transition-state theory on rev-vdW-DF2//r2SCAN+rVV10 run on pristine (100) surface of TiN, reaction IMe → C5H8N2* (in which its C bonds to the surface's N; IMe = 1,3-dimethylimidazol-2-ylidene), 1.16 nm² supercell, gas pressure 10 Pa (remark: this method missed its lab check on sticking probabilities; the product can fall back, so it assumes a further step that takes 1 s) finished: log10 of the net rate per site in s⁻¹, ignoring competing reactions (150 °C) = -3.9, log10 of the net rate per site in s⁻¹, ignoring competing reactions (250 °C) = -4.4, log10 of the net rate per site in s⁻¹, ignoring competing reactions (350 °C) = -6.1, log10 of the net rate per site in s⁻¹, ignoring competing reactions (450 °C) = -7.3
ωB97M-V/SMD//B3LYP-D4 with 12 explicit outer waters run on aqueous [Cd(C2H7NO)(H2O)4]²⁺, octahedral, singlet, ligand bound by 1 alcohol OH and 1 amine N, protonated at coordinated alcohol O; ligand, in any protonation state: ethanolamine finished: total intrinsic atomic orbital charge on the outer waters = 0.38 e
r2SCAN ΔSCF on r2SCAN+rVV10 geometries run on hydroxylated monoclinic HfO₂(-111) surface (2.3 terminal OH/nm², 2.3 bridging OH/nm²), Zr atom (in C6H18N3Zr; bonded to 3 N, and to 2 O of the surface) of the adsorbed product of the step O-H* + Zr(NMe2)4 → O-Zr(NMe2)3* + HNMe2, surface coverage 0.76 nm⁻² (remark: not checked against measurements; the product may have lower forms; less sure for a transition metal in a compound) finished: core-level Zr 3d5/2 binding-energy shift (relative to Zr bonded to 4 N in gaseous Zr(NMe2)4) = 0.53 eV, initial-state part of the Zr 3d5/2 shift (relative to Zr bonded to 4 N in gaseous Zr(NMe2)4) = 1.39 eV, final-state (screening) part of the Zr 3d5/2 shift (relative to Zr bonded to 4 N in gaseous Zr(NMe2)4) = -0.86 eV
rev-vdW-DF2 run on a-SiO₂ surface at a coverage of 4.1 OH/nm², band of the scissor of CH2 bonded to C and Si (one mode per cell) at the reacting site after the step O-H* + Si(nPr)(OMe)3 → O-Si(nPr)(OMe)2* + MeOH, A_cell = 1.5 nm² (remark: such values missed their lab check in r2SCAN+rVV10; one small patch, and a learned potential made the glass; the product may have lower forms) finished: harmonic wavenumber = 1389 cm-1
r2SCAN with spin–orbit coupling + Boltzmann transport with a constant mean free path run on hexagonal Zr₃O (P6₃22, no. 182), relaxed using the r2SCAN functional (remark: the same calculation in r2SCAN missed its lab check; so anisotropic that a polycrystal's value can lie far from the mean) finished: apparent carrier density from the size of the mean Hall coefficient at 295 K = 3.09 ×10²² cm⁻³, Hall mobility at 295 K per nm of mean free path = 0.952 cm²/(V s)
B2GP-PLYP-D3(BJ)//ωB97X-D3(BJ) run on neutral loss of C₂H₄ on electron ionization of gaseous TaCl₅(C₂H₄) (products: TaCl₅⁺ + C₂H₄ + 2 e⁻) (remark: not checked against measurements) finished: thermochemical threshold energy at 0 K = 10.60 eV
ωB97M-V without VV10//ωB97X-D3(BJ) run on gaseous GeHCl, name: chlorogermylene finished: dipole moment = 1.96 D
B2GP-PLYP-D3(BJ)//ωB97X-D3(BJ) run on ion-pair production in the gas phase (e + H₂NO → NH₂⁺ + O⁻ + e) (remark: not checked against measurements) finished: thermochemical threshold energy at 0 K = 13.41 eV